Computed values

At the r²SCAN level, GaNi3Nd4 [Pmm2, orthorhombic] shows a shear modulus μ of 16 GPa and a Young's modulus E of 45 GPa. According to r2SCAN+rVV10, Ca3Sb2O [Cmcm, orthorhombic] has a magnetic moment of 0.00 μB per atom. At the r2SCAN+rVV10 level, Nb3CuO8(010) surface [C2/m, monoclinic] shows an ionization potential (semilocal DFT) of 6.46 eV and an E_vac − E_CBM (semilocal DFT) of 5.63 eV. According to r²SCAN, Sn2MgO5 [Cmcm, orthorhombic] has a shear modulus μ of 67 GPa and a Young's modulus E of 175 GPa.